Computed values

B3LYP-D4/C-PCM with 12 explicit outer waters run on [Cu(C5H7O2)(OH)(H2O)3] in water, octahedral, doublet, ligand bound by 2 carbonyl O; ligand, in any protonation state: acetylacetonate finished: mean bond length from Cu to the ligand's carbonyl O = 1.984 Å, average Cu–OH bond length = 1.946 Å, mean bond length ⟨Cu–O_w⟩ = 2.382 Å, hydrogen-bond number N_HB (donor: solute, acceptor: outer waters) = 7, number of solute–outer water hydrogen bonds with the solute as acceptor = 6